Simulation summary

HSE06 hybrid DFT run on Mo2As2P in Imm2 (remark: doubtful: it includes the strain energy of another functional's geometry) finished: energy of mixing from Mo2P3 and Mo2As3 in the P-6m2 structure = 32.27 meV/atom